Crystal & Space group & Case & Theory & Result \\
\hline
Mo1 S1 Se3 W1 & Pmc21 & atomically thin sheet, 3 layers thick & r2SCAN+D3(BJ) & cleavage energy E_cl 0.49 J/m2 \\
BaCuBi & P-6m2 & - & DFT-PBEsol & average DOS within approximately ±0.4 eV of the Fermi level 0.356 states/eV per atom \\